According to HSE06, the VMo₄(010) surface (C2/m) (thickness t = 4.4 Å) has a density of states within about 0.2 eV of the Fermi level of 0.822 states/eV per atom. At the PBEsol level, the Ru₃Rh₃Co₂(112̄0) surface (R3̄m) (thickness t = 6.6 Å) shows a density of states within about 0.2 eV of the Fermi level of 1.457 states/eV per atom, a spin polarisation near the Fermi level of -10.67 % and a largest spin moment on one atom of 1.746 μB. At the HSE06 level, the (100) surface of LaY2In (I-4m2) (4.8 Å film) shows a density of states within about 0.2 eV of the Fermi level of 0.801 states/eV per atom. According to r2SCAN, a (001) film of Ni4Al (about 7 Å thick) (remark: doubtful: a missing or small moment may come from starting with too little spin, or none) has a density of states within about 0.2 eV of the Fermi level of 1.534 states/eV per atom. At the PBEsol level, a slab cut parallel to the (010) plane of Sr₃Al₂Ge₂ (roughly 7 Å in thickness, outermost Al sites occupied by Ga) shows a density of states within about 0.2 eV of the Fermi level of 0.620 states/eV per atom. At the PBEsol level, the (100) surface of Dy2Pd2Cd (P4/mbm) (3.8 Å film) shows a density of states within about 0.2 eV of the Fermi level of 3.455 states/eV per atom, a spin polarisation near the Fermi level of -78.24 % and a largest spin moment on one atom of 4.498 μB. At the HSE06 level, a slab cut parallel to the (110) plane of MgIr₈ (~12 Å slab cut parallel to the {100} planes of the cubic parent structure) shows a density of states within about 0.2 eV of the Fermi level of 0.758 states/eV per atom. According to N12, a slab cut parallel to the (100) plane of PdNi₄ (slab thickness ca. 7 Å, Miller indices {211} in the underlying cubic lattice, Co substitution at the outermost Ni positions) has a density of states within about 0.2 eV of the Fermi level of 1.719 states/eV per atom, a spin polarisation near the Fermi level of -82.17 % and a largest spin moment on one atom of 1.810 μB. According to HSE06, the (100) surface of MgTi2Pt2 (P4/mbm) (7.5 Å film) has a density of states within about 0.2 eV of the Fermi level of 0.574 states/eV per atom. According to r2SCAN, MgZrPdZn (F4̄3m) has a density of states within about 0.2 eV of the Fermi level of 0.477 states/eV per atom and a mean Fermi velocity of 4.225 10⁵ m/s. According to PBEsol, the ZrCoBC(100) surface (P4/nmm) (thickness t = 6.7 Å) has a density of states within about 0.2 eV of the Fermi level of 0.565 states/eV per atom. According to PBEsol, a slab cut parallel to the (001) plane of Ti₃Ni (roughly 8 Å in thickness, outermost Ni sites occupied by Fe) has a density of states within about 0.2 eV of the Fermi level of 1.298 states/eV per atom. At the HSEsol level, the HfNb₅C₄(100) surface (C2/m) (thickness t = 19.9 Å) shows a density of states within about 0.2 eV of the Fermi level of 0.352 states/eV per atom. At the r2SCAN+SOC level, TiNbVIr (F4̄3m) shows a density of states within about 0.2 eV of the Fermi level of 0.646 states/eV per atom and a mean Fermi velocity of 4.073 10⁵ m/s. At the HSE06 level, the Sc₂Zn₂Sn(100) surface (P4/mbm) (thickness t = 13.6 Å) shows a density of states within about 0.2 eV of the Fermi level of 0.493 states/eV per atom. At the PBEsol level, the MgZr₂Mo(110) surface (P4/mmm) (thickness t = 4.8 Å) shows a density of states within about 0.2 eV of the Fermi level of 1.051 states/eV per atom. According to r2SCAN, the WFe₂Al(110) surface (P4/mmm) (thickness t = 4.0 Å) has a density of states within about 0.2 eV of the Fermi level of 0.647 states/eV per atom, a spin polarisation near the Fermi level of 12.55 % and a largest spin moment on one atom of 2.626 μB. At the LDA level, the MgRhIn₂(001) surface (Cmcm) (thickness t = 12.6 Å) shows a density of states within about 0.2 eV of the Fermi level of 0.545 states/eV per atom. According to r2SCAN+D3(BJ), the (100) surface of Nb3Ge2 (P4/mbm) (6.8 Å film) has a density of states within about 0.2 eV of the Fermi level of 0.937 states/eV per atom. At the SG4 level, a slab cut parallel to the (112̄0) plane of InAu₂SbBi₂ (slab thickness of about 9 Å, indexed in the ordered cell, In atoms nearest the surface replaced with Al) shows a density of states within about 0.2 eV of the Fermi level of 0.458 states/eV per atom. At the r2SCAN level, Fe9Ge (C2/m) shows a density of states within about 0.2 eV of the Fermi level of 0.463 states/eV per atom, a spin polarisation near the Fermi level of -23.84 % and a largest spin moment on one atom of 2.722 μB. According to HSE06, the HfVGe(001) surface (P4/nmm) (thickness t = 14.4 Å) has a density of states within about 0.2 eV of the Fermi level of 0.809 states/eV per atom. At the vdW-DF-cx level, the LaYAsSb(112̄0) surface (R3m) (thickness t = 10.8 Å) shows a density of states within about 0.2 eV of the Fermi level of 0.355 states/eV per atom. According to PBEsol, the Ca₂Mg₃Au₂Ga(010) surface (Cm) (thickness t = 10.9 Å) (remark: doubtful) has a density of states within about 0.2 eV of the Fermi level of 0.566 states/eV per atom. At the LDA level, a (11-20) film of Ca2AgAuAs2 (about 9 Å thick, with Hg for the outermost Ag) shows a density of states within about 0.2 eV of the Fermi level of 0.357 states/eV per atom. At the LDA level, the TiTa₂Ge₃Si₃(001) surface (C2) (thickness t = 20.0 Å) shows a density of states within about 0.2 eV of the Fermi level of 0.505 states/eV per atom. At the PBEsol level, the (010) surface of Y6RhZn5 (Cmmm) (7.4 Å film) shows a density of states within about 0.2 eV of the Fermi level of 0.893 states/eV per atom. At the PBEsol level, the LaYPS(112̄0) surface (R3m) (thickness t = 6.1 Å) shows a density of states within about 0.2 eV of the Fermi level of 0.419 states/eV per atom. At the PBEsol level, a slab cut parallel to the (0001) plane of Ni₂AgIn₂ (slab thickness of about 10 Å, indexed in the ordered cell, In atoms nearest the surface replaced with Bi) shows a density of states within about 0.2 eV of the Fermi level of 0.536 states/eV per atom. According to r2SCAN, a slab cut parallel to the (112̄0) plane of BaAuSn (around 12 Å in thickness) has a density of states within about 0.2 eV of the Fermi level of 0.549 states/eV per atom. According to r2SCAN, the Ca₂LaY(110) surface (P4mm) (thickness t = 10.5 Å) has a density of states within about 0.2 eV of the Fermi level of 1.359 states/eV per atom. According to r2SCAN, the Cr₂AgS₄(001) surface (C2/m) (thickness t = 10.5 Å) has a density of states within about 0.2 eV of the Fermi level of 0.256 states/eV per atom, a spin polarisation near the Fermi level of 51.47 % and a largest spin moment on one atom of 2.915 μB.